formula & symmetry & case & method & result \\
\hline
Si & Fd-3m & ordered alloy with C on 1 of 8 Si sites, neutral Si7C cell of symmetry P-43m, in shear on (111) along [11-2], other stresses relaxed & r2SCAN & true shear stress at a shear strain of 1.4% 1.01 GPa; true shear stress at a shear strain of 3.5% 2.42 GPa; true shear stress at a shear strain of 7% 4.47 GPa; true shear stress at a shear strain of 10.5% 6.07 GPa; true shear stress at a shear strain of 14% 7.11 GPa; true shear stress at a shear strain of 17.5% 7.75 GPa \\
silicon carbide & P63mc & 4H phase, sheared along [0001] on (10-10), remaining stresses zero & r2SCAN & true shear stress at a shear strain of 1.4% 2.42 GPa; true shear stress at a shear strain of 3.5% 6.04 GPa; true shear stress at a shear strain of 7% 12.0 GPa; true shear stress at a shear strain of 10.5% 17.7 GPa; true shear stress at a shear strain of 14% 23.2 GPa; true shear stress at a shear strain of 17.5% 28.1 GPa \\
aluminum nitride & P63mc & wurtzite-type, pure shear stress on (0001) along [1-100] added to a fixed isotropic tension of 2 GPa, cell otherwise relaxed, stress and strain taken from the prestressed state & RPBE & true shear stress at a shear strain of 21% 17.7 GPa; true shear stress at a shear strain of 24.5% 19.0 GPa; true shear stress at a shear strain of 28% 19.8 GPa; true shear stress at a shear strain of 29.9% 19.9 GPa; true shear stress at a shear strain of 31.5% 19.9 GPa; true shear stress at a shear strain of 33.2% 19.4 GPa \\
molybdenum & Im-3m & pure shear stress on the (110) plane in the [1-11] direction & r2SCAN & true shear stress at a shear strain of 18.8% 16.4 GPa; true shear stress at a shear strain of 21% 16.1 GPa; true shear stress at a shear strain of 24.5% 14.8 GPa \\
GaN & P63mc & wurtzite structure, in shear on (11-20) along [0001], other stresses relaxed & RPBE & true shear stress at a shear strain of 1.4% 1.22 GPa; true shear stress at a shear strain of 3.5% 3.04 GPa; true shear stress at a shear strain of 7% 6.05 GPa; true shear stress at a shear strain of 10.5% 9.02 GPa; true shear stress at a shear strain of 14% 11.9 GPa; true shear stress at a shear strain of 17.5% 14.7 GPa \\
magnesium oxide & Fm-3m & pure shear stress on the (001) plane in the [110] direction & PBEsol & true shear stress at a shear strain of 21% 22.8 GPa; true shear stress at a shear strain of 24.5% 23.2 GPa; true shear stress at a shear strain of 28% 22.4 GPa \\
tantalum nitride & P-6m2 & WC prototype, fully relaxed shear in the (11-22)[11-2-3] slip system & RPBE & true shear stress at a shear strain of 21% 44.0 GPa; true shear stress at a shear strain of 24.5% 45.7 GPa; true shear stress at a shear strain of 26.2% 45.3 GPa; true shear stress at a shear strain of 28% 43.3 GPa \\
molybdenum disilicide & I4/mmm & C11b phase, sheared on the (110) plane in the [1-11] direction with the other stresses relaxed, hydrostatic pressure fixed at 8 GPa, stress and strain measured from the hydrostatically loaded state & PBEsol & true shear stress at a shear strain of 21% 31.3 GPa; true shear stress at a shear strain of 24.5% 32.4 GPa; true shear stress at a shear strain of 28% 32.0 GPa; true shear stress at a shear strain of 31.5% 28.8 GPa \\